{"formula": "Mg2CoRhNi4C2", "sg": "I4/mmm, No. 139", "xc": "PET-OMat-S (machine-learned potential)", "shear modulus (Hill average) [GPa]": 75.28, "Young's modulus (Hill average) [GPa]": 198.2, "highest zone-centre vibration of the computed cell [cm⁻¹]": 748.2, "energy of mixing from MgCoNi2C and MgRhNi2C in the P4/mmm structure [meV/atom]": 1.581}
{"formula": "FeCoNi", "sg": "I4mm", "xc": "MEAM (force field)", "shear modulus (Hill average) [GPa]": 70.22, "Young's modulus (Hill average) [GPa]": 187.9, "elastic constant C11 [GPa]": 345.7, "elastic constant C12 [GPa]": 85.09, "elastic constant C13 [GPa]": 148.3, "elastic constant C33 [GPa]": 285.0, "lab value": "FeCoNi (fcc, Fm-3m): shear modulus 62.1 GPa, Young's modulus 162.3 GPa (tensile test)"}
{"formula": "InGaAl4B2P8", "sg": "Pm", "xc": "PET-OMat-S (machine-learned potential)", "shear modulus (Hill average) [GPa]": 52.14, "Young's modulus (Hill average) [GPa]": 130.8, "highest zone-centre vibration of the computed cell [cm⁻¹]": 656.4, "energy of mixing from GaAl2BP4 and InAl2BP4 in the Pm structure [meV/atom]": -10.54, "Poisson's ratio (Hill average)": 0.254, "Vickers hardness (empirical estimate) [GPa]": 7.874}
{"formula": "KLi4TaO5", "sg": "P-1", "xc": "SevenNet-0 (machine-learned potential)", "shear modulus (Hill average) [GPa]": 40.43, "Young's modulus (Hill average) [GPa]": 100.5, "highest zone-centre vibration of the computed cell [cm⁻¹]": 774.2, "Poisson's ratio (Hill average)": 0.243, "longitudinal speed of sound in a polycrystal [km/s]": 5.222, "transverse speed of sound in a polycrystal [km/s]": 3.042}
{"formula": "BaSr2Sn3O9", "sg": "P-3m1, No. 164", "xc": "MACE-MPA-0 (machine-learned potential)", "shear modulus (Hill average) [GPa]": 80.00, "Young's modulus (Hill average) [GPa]": 200.8, "highest zone-centre vibration of the computed cell [cm⁻¹]": 735.1}
{"formula": "Ag2CuSn", "sg": "P21/m, No. 11", "xc": "PET-OMAD-S (machine-learned potential)", "shear modulus (Hill average) [GPa]": 27.50, "Young's modulus (Hill average) [GPa]": 75.60, "Poisson's ratio (Hill average)": 0.374, "longitudinal speed of sound in a polycrystal [km/s]": 3.723, "transverse speed of sound in a polycrystal [km/s]": 1.669, "elastic Debye temperature [K]": 219.1}
{"formula": "Hg4Zn2S3Te3", "sg": "Pm, No. 6", "xc": "Stillinger-Weber (force field)", "shear modulus (Hill average) [GPa]": 19.80, "Young's modulus (Hill average) [GPa]": 53.61, "highest zone-centre vibration of the computed cell [cm⁻¹]": 408.3}
{"formula": "CoAgCu2", "sg": "Pmm2, No. 25", "xc": "MACE-MPA-0 (machine-learned potential)", "shear modulus (Hill average) [GPa]": 42.64, "Young's modulus (Hill average) [GPa]": 114.9, "Poisson's ratio (Hill average)": 0.347}